1. Cs2Ac2HfSe6 (C2/m): r2SCAN+rVV10 average net Bader charge per Cs atom 0.80 e, average net Bader charge per Ac atom 1.99 e, average net Bader charge per Hf atom 2.15 e, average net Bader charge per Se atom -1.29 e
2. Er2Mg (I4/mmm): r²SCAN plasma energy ħω_p 3.01 eV, rms band velocity at the Fermi level 3.71 ×10⁵ m/s, resistivity–mean free path product (ρλ) 21.6 ×10⁻¹⁶ Ω m², ωp,min 2.81 eV, highest plasma frequency ωp in any direction 3.11 eV, product of resistivity and electron mean free path along the most favourable axis 20.9 ×10⁻¹⁶ Ω m²
3. Ti2Ni2InBi (No. 122): r²SCAN m* of holes parallel to the (001) plane 1.3 m0, c-axis hole effective mass 1.3 m0
4. ordered Zr1.5Ti0.5Zn (No. 123): r²SCAN first-neighbor distance r(Zr–Zn) 2.89 angstrom, first-neighbor distance r(Zr–Ti) 2.97 angstrom
5. Hf3Ta2Ga3 (No. 193): r²SCAN (remark: metallic, and in good metals electrons carry most of the heat) K/G 1.57, P-wave velocity VP 4.77 km/s, transverse sound velocity 2.80 km/s, average acoustic velocity 3.10 km/s, characteristic Debye temperature Θ 351 K, minimum lattice thermal conductivity κ_min 0.83 W/m·K
6. C6H10F6N2Si (No. 13): r2SCAN+SOC SOC-corrected r2SCAN band gap 4.69 eV
7. Pb3Ho2Sn3S12 (No. 26): r²SCAN m*_DOS (electrons) 0.55 m0, conduction band effective density of states Nc at room temperature 1e+19 cm^-3, ΔE to next CB 0.38 eV, hole mass 1.3 m0, hole density-of-states effective mass 2.1 m0, VB effective density of states at room temperature 7.9e+19 cm^-3
8. EuCoTeO6 (No. 163): r2SCAN+U shifted to the HSE06 gap ordinary-ray index of refraction at a wavelength of 589 nm 2.15, refractive index along the c axis at 589 nm 2.16
9. KGeH3 (No. 11): r²SCAN ⟨V_Bader⟩(K) 21.9 Å3, ⟨V_Bader⟩(Ge) 25.4 Å3, ⟨V_Bader⟩(H) 12.2 Å3
10. Sr2CoScAsO3 (P4/nmm): r²SCAN net magnetization 0.07 Bohr magnetons per atom
11. Pt2Cu (No. 63): r²SCAN ⟨V_Bader⟩(Pt) 16.2 Å3, ⟨V_Bader⟩(Cu) 10.1 Å3
12. K2RaPtO4 (I-4m2): r²SCAN Pt spin moment magnitude (with SOC) 0.58 Bohr magnetons
13. BaPaAs2 (No. 166): r2SCAN+rVV10 net magnetization 0.21 Bohr magnetons per atom
14. Ti(SO3)2 (P21/c): r2SCAN+U shifted to the HSE06 gap absorption threshold for vertical transitions at α = 1 μm⁻¹ 3.40 eV, calculated excess of the optical onset over the energy gap 0.17 eV, absorption threshold for vertical transitions at α = 10 μm⁻¹ 3.51 eV, α_dir(589 nm) 0.00 per μm, photovoltaic efficiency limit of a 0.5 μm film from direct optical transitions 1.7 %
15. Y3Cu2In (No. 123): r²SCAN (remark: metallic, and in good metals electrons carry most of the heat) K/G 2.04, P-wave velocity VP 4.32 km/s, transverse sound velocity 2.35 km/s, average acoustic velocity 2.62 km/s, characteristic Debye temperature Θ 276 K, minimum lattice thermal conductivity κ_min 0.63 W/m·K
16. MgHg (Pm-3m): r²SCAN number of electrons in occupied 5d states per Hg atom 9.9, band center ε_5d − EF of occupied Hg states -8.02 eV